Computed values

When AuKRbBr4 (Pmmm) is calculated with vdW-DF3-opt1, the calculated band gap is 0.00 eV. When MoCoCa2O6 (I4/m) is calculated with DFT-r2SCAN, the density is 4.800 g/cm³, the mean distance to the nearest neighbour is 2.029 Å, the lattice constant a is 5.352 Å, the lattice constant c is 7.996 Å and the mean distance from Ca to its 12 nearest neighbours is 2.744 Å. When the PdZrSrTe3 (0 1 0) surface (P21/m) (8.2 Å film) is calculated with BEEF-vdW, the ionization energy is 4.63 eV. We ran DFT-PBEsol on the neutral Va(Ca) defect in Ag2Mg4Ca (P42/mnm) (28-atom cell, from the pure elements) and found that its formation energy is 2.59 eV. When CoMn4Te6 (R-3) is calculated with DFT-PBEsol, the bulk modulus is 52 GPa. When Ti4Hf4C5 (R3m) is calculated with r²SCAN+SOC, the formation energy is -0.88 eV per atom. We ran DFT-PBEsol on the (001) surface of Cr3C (Pnma) (6.7 Å film) and found that its surface energy is 3.27 J/m². When Ga3InRh4Zr4 (Imm2) is calculated with DFT-HSE06 (remark: doubtful: it includes the strain energy of another functional's geometry), the energy of mixing from ZrRhGa and ZrRhIn in the P-6m2 structure is 5.709 meV/atom. When AlGa3InP4Sb (Pm) is calculated with DFT-r2SCAN, the formation energy is -0.42 eV per atom. We ran DFT-PBEsol on Cd4Ni16Lu3Y (P-43m) and found that its calculated band gap is 0.00 eV. When the AuNa2RbO2 (1 0 0) surface (Pnnm) (11.2 Å film) is calculated with PET-OMat-S (machine-learned potential), the surface energy is 0.49 J/m². When the AlMo (1 1 0) surface (Fd-3m) (4.4 Å film) is calculated with DFT-r2SCAN, the mean distance to the nearest neighbour is 2.554 Å, the distance between the film's outermost nuclei is 2.316 Å and the shortest distance between two atoms is 2.456 Å. We ran DFT-PBEsol on Sc5ZrAu4 (P4/mmm) and found that its density of states within about 0.4 eV of the Fermi level is 0.950 states/eV per atom. We ran vdW-DF2 on the neutral Va(Sb) defect in Mn2Na3SbO6 (C2/m) (48-atom cell) and found that its net spin moment of the cell is 1 μB and its largest spin moment on one atom is 4.395 μB. We ran DFT-r2SCAN on CoZnSnO4 (Imma) and found that its lattice constant a is 5.960 Å, its lattice constant b is 6.231 Å and its lattice constant c is 8.691 Å. We ran DFT-HSE06 on a neutral Si vacancy (next to 1 Nb, 5 Si and 4 Ti) in HfTiNbSi6 (Cm) (36-atom cell, from the pure elements) (remark: doubtful: it includes the strain energy of another functional's geometry) and found that its formation energy is 2.24 eV. When the Ti2GeO6 (0 0 1) surface (P42/mnm) (17.6 Å film) is calculated with HISS, the ionization energy is 7.51 eV. When the RbCl2 (1 0 0) surface (I4/mmm) (9.0 Å film) is calculated with DFT (LDA), the ionization energy is 6.05 eV. We ran TASK on Zn3Ca5 (Fmmm) and found that its density of states within about 0.4 eV of the Fermi level is 0.709 states/eV per atom. We ran optB88-vdW on the neutral Mo(i) defect in VMo2WSe8 (Pmm2) (24-atom cell, from the pure elements) (remark: doubtful: the cells may differ in a second way, such as a distortion that only some of them made, so their differences needn't come from the stated change) and found that its formation energy is 1.79 eV. We ran DFT-r2SCAN on GaInAsSb (Pmn21) and found that its lattice constant a is 4.310 Å, its lattice constant b is 8.718 Å and its lattice constant c is 6.073 Å. We ran DFT-r2SCAN on the (100) surface of Y2RhSn (P21/m) (5.8 Å film) and found that its density of states within about 0.2 eV of the Fermi level is 0.790 states/eV per atom. When the I(S) defect (site 1 of 2) in Sc8P3S4O (R-3m) (1 in 8) is calculated with DFT-HSE06, the density of states within about 0.4 eV of the Fermi level is 0.331 states/eV per atom. When the Cu(Pb) defect in Ga3Pb3Ge2SbO14 (P321) (1 in 6) is calculated with LDA+U, the net spin moment of the cell is 1 μB and the largest spin moment on one atom is 0.702 μB.